DFT results

crystal	theory	result
surface-bound CH<sub>2</sub>CHCCH on (10-11)-oriented hexagonal MoSi<sub>2</sub> with silicon termination	rev-vdW-DF2	d(C_ads–Si_surf), shortest 1.88 Å; d(C_ads–Mo_surf), shortest 2.30 Å; C-H bond length of the adsorbed species 1.10 Å; longest C–C bond in the adsorbed species 1.52 Å
adsorbed CH<sub>3</sub>CH<sub>2</sub>C on Si-terminated NiSi<sub>2</sub>(111)	rev-vdW-DF2	d(C_ads–Si_surf), shortest 1.91 Å; d(C_ads–Ni_surf), shortest 2.11 Å; longest C–C bond in the adsorbed species 1.53 Å; maximum C-H bond length within the adsorbate 1.11 Å
CCCC adsorbed on NiSi(111) exposing both Ni and Si atoms	rev-vdW-DF2	d(C_ads–Si_surf), shortest 1.83 Å; d(C_ads–Ni_surf), shortest 1.98 Å; longest C–C bond in the adsorbed species 1.46 Å
CHCHCC adsorbed on Si-terminated PtSi(011) (axes b < a < c)	rev-vdW-DF2	d(C_ads–Si_surf), shortest 1.80 Å; longest C–C bond in the adsorbed species 1.40 Å; maximum C-H bond length within the adsorbate 1.10 Å
COH* on Si-terminated TiSi<sub>2</sub>(021) (C49 phase, cell with a < c < b)	rev-vdW-DF2	d(C_ads–Si_surf), shortest 1.86 Å; d(C_ads–Ti_surf), shortest 2.52 Å; C-O bond length of the adsorbed species 1.41 Å; O-H bond length of the adsorbed species 0.98 Å
adsorbed CHCCH on Si-terminated CoSi<sub>2</sub>(111)	rev-vdW-DF2	d(C_ads–Si_surf), shortest 1.85 Å; d(C_ads–Co_surf), shortest 2.11 Å; maximum C-H bond length within the adsorbate 1.10 Å; longest C–C bond in the adsorbed species 1.36 Å
CHCHCHC adsorbed on CoSi(100) exposing both Co and Si atoms	rev-vdW-DF2	d(C_ads–Si_surf), shortest 1.82 Å; d(C_ads–Co_surf), shortest 2.03 Å; longest C–C bond in the adsorbed species 1.49 Å; maximum C-H bond length within the adsorbate 1.10 Å
CH3C(O)CHC(CH2)O adsorbed on Si-terminated IrSi(011) (axes b < a < c)	rev-vdW-DF2	d(C_ads–Si_surf), shortest 1.93 Å; d(C_ads–Ir_surf), shortest 2.20 Å; d(O_ads–Si_surf), shortest 1.69 Å; longest C–C bond in the adsorbed species 1.52 Å; maximum C-O bond length within the adsorbate 1.46 Å